DFT results

Q: What does r2SCAN ΔSCF on r2SCAN+rVV10 geometries give for a C atom (bonded to 2 H, C and Ru, and to Ru of the surface) of intact adsorbed (2,4-dimethylpentadienyl)(ethylcyclopentadienyl)ruthenium on pristine RuAl(110) (adsorption density 1.00 nm⁻²) (remark: not checked against measurements; partly dissociated, with a bond stretched by over 18%)?
A: The core-level C 1s binding-energy shift (relative to C bonded to 2 H, C and Ru in gaseous Ru(EtCp)(dmpd), after adding the adsorbate-free surface's work function) is -0.06 eV, the initial-state part of the C 1s shift (relative to C bonded to 2 H, C and Ru in gaseous Ru(EtCp)(dmpd), after adding the adsorbate-free surface's work function) is 2.21 eV and the final-state (screening) part of the C 1s shift (relative to C bonded to 2 H, C and Ru in gaseous Ru(EtCp)(dmpd), after adding the adsorbate-free surface's work function) is -2.27 eV.